[r2SCAN ΔSCF on r2SCAN+rVV10 geometries] fluorinated wurtzite ZnO(0001), with 5.6 bridging F per nm², C atom (in C2H3O2; bonded to 2 O and C) of reacted acetic acid (split into C2H3O2 (on Zn) and H (on F)), adsorbed at an areal density of 0.92/nm² (remark: its lab check passed, but had no case like this; the slab has an unscreened polarization field; the slab's own field lowers the top's lines by roughly 0.2 eV against the substrate's; other products may be lower; less sure, as electrons probably drifted into a level that the hole pulls down): E_B(C 1s) (adsorbate-free surface E_vac = 0, calibrated to one experimental line) = 293.90 eV
[RPBE on rescaled r2SCAN geometries] CuAl2 (I4/mcm), free-standing 0.75 nm thick (101) film, 12 atomic layers, both faces Al-terminated and cut 0.34 Å above the next Cu layer, with 4.3 Cl atoms/nm² adsorbed in an ordered layer on the top face, 300 K, current along [010] (remark: not checked against measurements): Sharvin conductance per unit width = 6.31 G₀/nm, ballistic electrical conductance divided by cross-section area = 0.640 ×10¹⁵ S/m², ballistic conductance per unit area normalised by its bulk value = 0.678, conductivity relative to bulk at the same constant relaxation time = 0.361, ballistic conductance ratio G/G_clean (same crystallographic direction) = 0.964
[harmonic transition-state theory on r2SCAN+rVV10//rev-vdW-DF2] surface reaction Rh(CH₂CHCH₂)₃_ads → Rh(CH₂CHCH₂)₂_ads + CH₂CHCH₂_ads over Rh(100) (remark: the same calculation in rev-vdW-DF2 missed its lab check on barriers; the path may not begin at the reactant's pose; it probably has a faster way to split; the saddle is mainly another motion than the bond's breaking): log10 of the reverse reaction rate per site in s⁻¹ at unit coverages and 300 °C = 4.9, log10 of the reactive sticking coefficient at 300 °C = 0.0
[r2SCAN] cubic gallium phosphide, Ga vacancy complexed with N substituting for P (V_Ga–N_P), charge -3, C3v symmetry, local vibrational mode: the highest of 2, 2-fold degenerate: harmonic wavenumber ν̃ = 643 cm-1, ω_harm (64-site cell, 1 k-point) = 645 cm-1, ν̃_harm (¹⁴N → ¹⁵N at the defect's N) = 623 cm-1
[r2SCAN with a full core hole] amorphous indium gallium zinc oxide with an atomic ratio of In:Ga:Zn = 3:2:1, O atom (neighbours In at 2.04 Å (which has 5 O), In at 2.07 Å (4 O), In at 2.25 Å (4 O); 3.54 Å from the defect) at an O vacancy (charge 0; the missing O was bonded to 2 In and 1 Ga; nearest metals In at 1.8 Å, In at 2.3 Å, Ga at 2.6 Å, Ga at 3.0 Å and Ga at 3.3 Å), broadened by 1 eV, energy scale aligned to the experimental peak of ZnO (remark: not checked against measurements; a learned potential made the glass; it may ionize in a larger cell): σ_peak (O K-edge absorption, 1st of 4 peaks) = 0.74 Mb, σ_peak (O K-edge, 2nd of 4 peaks) = 0.81 Mb, O K-edge XAS peak height (absolute cross section, 3rd of 4 peaks) = 0.39 Mb, σ_peak (O K-edge, peak 4 of 4) = 0.43 Mb
[r2SCAN] diffusion of the pair of substitutional P and a vacancy on Ni sites along the Σ3 (112)[1-10] symmetric tilt grain boundary in CsCl-type NiAl (remark: not checked against measurements): segregation energy referenced to the identical defect in bulk NiAl (negative values favor segregation) = -1.22 eV
[harmonic transition-state theory on RPBE//rev-vdW-DF2] dissociation of SiH₂F₂* into SiHF₂* and H* on the Si-terminated HfSi(210) surface (lattice parameters b < c < a): 200 °C forward rate constant, log10(k/s⁻¹) = 10.0, 300 °C forward rate constant, log10(k/s⁻¹) = 10.7, 400 °C forward rate constant, log10(k/s⁻¹) = 11.2, log10 of the reverse reaction rate per site in s⁻¹ at unit coverages and 300 °C = 13.1, log10 of the reactive sticking coefficient at 300 °C = -0.7
[r2SCAN] amorphous In-Ga-Zn oxide (In:Ga:Zn = 5:1:6), Zn atom (bonded to 4 O; 2.70 Å from the defect) at interstitial H (charge -1; as a hydroxyl; nearest metals Zn at 2.2 Å, Zn at 2.4 Å, In at 2.5 Å, Zn at 2.7 Å and In at 2.7 Å) (remark: such values missed their lab check; a learned potential made the glass; it may ionize in a larger cell; metals trap two of the electrons, and in HSE06 such forms are almost never as stable as charge +1): ⁶⁷Zn NMR quadrupolar coupling parameter C_Q = 35.9 MHz, η_Q = 0.65
[RPBE on r2SCAN geometries] ruthenium monosilicide (Pm-3m, cubic), Y diffusion via vacancies, substitutional on the Si site, paired with V_Si (remark: not checked against measurements; activation energies built on it missed their lab check): E_m (3D) = 2.36 eV, highest transition-state energy among the impurity hops, referenced to the ground-state impurity–vacancy complex = 2.36 eV
[collision-limit rate theory on PBE0-D3(BJ)//ωB97X-D3(BJ)] protolytic cleavage of a ligand from RhCl(PF₃)₂ by CH₃CH(CH₃)OH yielding Rh(CH₃CH(CH₃)O)(PF₃)₂ and HCl in the gas phase (remark: the same calculation in ωB97M-V missed its lab check on rates; no saddle was found, and the real rate may be far lower): log10 of an upper limit on the rate constant (cm³ molecule⁻¹ s⁻¹) at 100 °C in the high-pressure limit = -22.5, log10 of an upper limit on the rate constant (cm³ molecule⁻¹ s⁻¹) at 200 °C in the high-pressure limit = -20.2, log10 of an upper limit on the rate constant (cm³ molecule⁻¹ s⁻¹) at 300 °C in the high-pressure limit = -18.7, log10 of an upper limit on the rate constant (cm³ molecule⁻¹ s⁻¹) at 400 °C in the high-pressure limit = -17.6
[r2SCAN] amorphous In-Zn mixed oxide with a molar In-to-Zn ratio of 5:1, O atom (bonded to 3 In; to 3 In and 1 Zn without the defect; 3.06 Å from the defect) at interstitial H (charge -1; as H on metal; nearest metals In at 1.9 Å, In at 2.0 Å, Zn at 2.7 Å, In at 2.9 Å and In at 3.5 Å) (remark: such values missed their lab check; a learned potential made the glass; usually not the lowest form at this charge; includes a lasting rearrangement of the glass): ¹⁷O C_Q = 5.51 MHz, η_Q = 0.17
[RPBE//rev-vdW-DF2] loss of one I atom from adsorbed MoOI₂ to the surface, forming MoOI* and I*, on Si-terminated Mo₅Si₃(110) (remark: this method puts whole depositions too far uphill): ΔE of reaction with adsorbates at infinite separation = -0.16 eV
[TASK on r2SCAN+rVV10 geometries] MFM capacitor at 0 V (ferroelectric: Pca21 Hf₀.₅Zr₀.₅O₂ (111), both electrodes: Ir (111)), 6 cation planes thick, ordered alloy, fcc Ir strained to fit the film, abrupt single-domain model, polarization counted from cubic fluorite, with 1/2 O removed and 1/2 N added for each outermost cation at its top interface, polarized away from the top interface (remark: not checked against measurements): through-thickness electric field in the film (positive along P, negative against it) = 2.3 MV/cm
[HSE06] F-for-O substitution in amorphous Ga-Zn oxide with 2 Ga to every 1 Zn, per-site values, averaged (remark: a learned potential made the glass; not checked against measurements; a lower hop is often missed; one hop doesn't show how mobile it is): lowest E_m for one F hop, q = +1 = 1.57 eV
[RPBE//r2SCAN+rVV10] β-Si3N4(0001) with 6.0 NH2 and 6.0 NH per nm², reaction N-SiH2(NHtBu)* + H → N-SiH2* + tBuNH2 (ligand's removal by a hydrogen atom; following N-H* + SiH2(NHtBu)2 → N-SiH2(NHtBu)* + tBuNH2; the grafted Si is bonded to one NH of the surface), 1.50 nm² cell (remark: not checked against measurements; the saddle covers only part of the step): E(TS) − E(adsorbed reactants) = 0.39 eV, ΔE‡ relative to separated reactants = 0.50 eV, reverse activation energy relative to the adsorbed products = 0.29 eV
[PBEsol on r2SCAN geometries] AlMo₃ (Pm-3n, cubic), dissolved Mg, rich limits from the elemental reference phases or the onset of spontaneous vacancy formation, neglecting secondary compound phases (remark: the same calculation in r2SCAN missed its lab check; this route is in doubt): Mo-rich equilibrium activation enthalpy of diffusion via V_Mo, with its most stable site as the zero of energy = 7.07 eV, equilibrium activation energy for diffusion by the Mo vacancy mechanism, relative to its most stable site (Al-rich limit) = 5.77 eV
[r2SCAN] titanium dioxide (P4₂/mnm, tetragonal), rutile-type lattice, shear plane (001), shear direction [010], with relaxation of all other stresses: effective elastic constant of the slowest sound wave at shear strain γ = 1.4% = 45.9 GPa
[ωB97X-D3(BJ)] pre-reaction complex of the gas-phase protolysis Ta(CH₃)₃Cl₂ + HCOOH → Ta(HCOO)(CH₃)₂Cl₂ + CH₄, spin singlet: H–C separation for the bond created by the reaction = 3.45 Å, Mayer bond order of the new H–C bond made by the reaction = 0.00
[r2SCAN+rVV10] clean TiN(100), reaction NH3 → NH2* + H* (dissociative adsorption), 1.16 nm² slab cell (remark: its electronic state is in doubt): net charge of the reacting Ti atom from Bader analysis of the transition state = 1.95 e, net charge of the reacting H atom from Bader analysis of the transition state = 0.47 e
[r2SCAN ΔSCF on HSE06 geometries] nitrided GeO2 on Ge(001), O atom (bonded to 2 Ge at 1.74 to 1.77 Å with an angle of 128°; 3.2 Å from the defect's centre; 0.6 Å into the amorphous GeO2 from the interface) at a Ge dangling bond (backed by three Ge) with added F (charge 0; 0.7 Å into the Ge from the interface) in a stack (remark: atoms' shifts narrowly missed their lab check; one small model of the interface): ΔBE(O 1s) vs. the interior mean of defect-free amorphous GeO₂ = -0.96 eV
[harmonic transition-state theory on rev-vdW-DF2] dissociation step *CHCHCHCCH → *CHCCH + *C₂H₂ on the (110) facet of CoSi₂ terminated by both Co and Si (remark: this method missed its lab check on barriers): 200 °C forward rate constant, log10(k/s⁻¹) = -4.5, 300 °C forward rate constant, log10(k/s⁻¹) = -1.5, 400 °C forward rate constant, log10(k/s⁻¹) = 0.7, log10 of the reverse reaction rate per site in s⁻¹ at unit coverages and 300 °C = 4.4
[rev-vdW-DF2] reaction H2* → 2 H* on Ni-terminated δ-Ni2Si(100) (axes b < a < c) precovered with 5.7 Cl per nm², simulation cell of 1.05 nm² in the surface plane (remark: the barrier may be too high, as the path starts above the reactants' lowest state): H–H distance at the transition state (breaking bond) = 1.32 Å, imaginary frequency of the transition state (magnitude, rigid slab) = 841 cm-1, q_Bader(ads) at the TS = -0.12 e, zero-point energy contribution to the forward activation barrier = -0.10 eV
[r2SCAN+rVV10//rev-vdW-DF2] the reaction Zr(CH3O)(MeCp)(CH3)* → Zr(MeCp)(CH3)* + CH3O* on Al-terminated D023-ZrAl3(110) (remark: the same calculation in rev-vdW-DF2 missed its lab check): activation barrier relative to the adsorbed reactant = 0.87 eV
[r2SCAN on HSE06 geometries] rutile tin dioxide, H interstitial defect complexed with Ga substituting for Sn (Hᵢ–Ga_Sn), charge +1, spin 1/2, about C1 symmetry, nucleus: Ga with 6 O at 1.88 to 2.25 Å, part of the defect, 2.25 Å from the atom with the most spin: ⁶⁹Ga nuclear quadrupole coupling eQV_zz/h = 19.3 MHz, local spin population from Voronoi analysis = -0.005 electrons
[r2SCAN-D4/SMD//B3LYP-D4 with 12 explicit outer waters] the aqueous equilibrium [Bi(H2O)8]³⁺ + C10H12N2O8⁴⁻ ⇌ [Bi(C10H12N2O8)(H2O)2]⁻ + 6 H2O, ligand, in any protonation state: ethylenediaminetetraacetate (remark: the same calculation in ωB97M-V/SMD missed its lab check; the method's mean absolute error on like measurements is 2.9 log units): binding constant expressed as log10 K at 25 °C = 40.8
[r2SCAN] wurtzite aluminum nitride (P6₃mc, hexagonal), Si substituting for Al complexed with Be substituting for Al (Si_Al–Be_Al), q = 0 (remark: such values missed their lab check): N 1s initial-state CLS (binding-energy scale, perfect-crystal reference) of one atom at a distance of 1.0 Å from the defect centre = 0.25 eV, initial-state ΔE_B(N 1s) w.r.t. perfect crystal (avg. of 2 atoms at r = 2.4 Å from defect center, lower-valued of 2 site types at this r) = -0.45 eV, nitrogen 1s initial-state chemical shift in binding energy, referenced to the perfect lattice and averaged over the 2 atoms in the higher-valued of 2 distinct sets lying 2.4 Å from the centre of the defect = 0.71 eV, initial-state N 1s BE shift vs. pristine bulk (one atom at 3.2 Å from the defect center, lower-valued of 2 distinct environments there) = -0.42 eV, N 1s BE shift vs. defect-free bulk in the initial-state approximation (single atom 3.2 Å from the defect centre, higher-valued of 2 environments at this distance) = 0.77 eV
[r2SCAN ΔSCF on HSE06 geometries] amorphous HfO2 on amorphous InGaZnO4, In atom (bonded to 3 O at 2.30 to 2.34 Å; 2.8 Å from the defect's centre; 0.1 Å into the amorphous InGaZnO4 from the interface) at an O vacancy (charge 0; 1.9 Å into the amorphous HfO2 from the interface) in a stack (remark: atoms' shifts narrowly missed their lab check; one small model of the interface; includes a wider rearrangement of the stack; atoms move off their sites; the carrier is trapped on other atoms nearby): ΔBE(In 3d) vs. the interior mean of defect-free amorphous InGaZnO₄ = -0.87 eV
[PBEsol] Q³ α-cristobalite SiO₂(101) surface (4.9 SiOH nm⁻²), band of the bend of SiH bonded to two N and O (the lower in wavenumber of 2 such; one mode per cell) at the reacting site after the step O-SiMe3* + SiH(NMe2)3 → O-SiH(NMe2)2* + SiMe3(NMe2) (earlier: SiMe3(NMe2) binds at O-H and loses NMe2 as HNMe2), lateral cell size 1.6 nm² (remark: not checked against measurements; the product may have lower forms): IR intensity per cell with the field normal to the surface = 13 km/mol
[LAK on r2SCAN geometries] amorphous InGaZnO₄, O atom (bonded to 2 In and 2 Ga; 3.30 Å from the defect) at an O vacancy with one H 2.3 Å away (charge +1; as H on metal; the missing O was bonded to 1 In, 1 Ga and 2 Zn; the metals nearest to the vacant site are Ga at 2.0 Å, Zn at 2.2 Å, Zn at 2.4 Å, In at 3.0 Å and Ga at 3.1 Å) (remark: such values missed their lab check; a learned potential made the glass; the sign means little, as η is near 1): ¹⁷O C_Q = 2.93 MHz
[LAK on r2SCAN geometries] amorphous indium gallium zinc oxide with an atomic ratio of In:Ga:Zn = 1:1:2, O atom (bonded to 1 In and 2 Zn; 2.79 Å from the defect) at interstitial H (charge -1; as H on metal; nearest metals Ga at 1.6 Å, In at 2.2 Å, Zn at 2.6 Å, Zn at 2.7 Å and Ga at 3.6 Å) (remark: such values missed their lab check; a learned potential made the glass; usually not the lowest form at this charge; includes a lasting rearrangement of the glass): ¹⁷O C_Q = 4.24 MHz
[r2SCAN on HSE06 geometries] monoclinic zirconia, Y substituting for Zr complexed with N substituting for O (Y_Zr–N_O), charge -1, spin 1/2, on the O site with 4 Zr at a mean 2.21 Å, about C1 symmetry, nucleus: O with 4 Zr at 2.14 to 2.34 Å, 2.62 Å from the atom with the most spin (remark: this charge is never the stable one; in a test radical the isotropic part was over 25% off the all-electron value): ¹⁷O A_iso = -14.4 MHz, ¹⁷O dipolar hyperfine coupling T (A∥ = a_iso + 2T) = -6.03 MHz
[r2SCAN+rVV10] initially bare α-Al2O3(1-102), after replacing 8.2 O per nm² by 2 F each, reaction O(surface) + F2(g) → 2 F(surface) + 1/2 O2(g), 1.22 nm² cell (remark: not checked against measurements; a rebuilt layer, which a real surface needn't reach): avg. reaction energy, zero to current coverage = -5.37 eV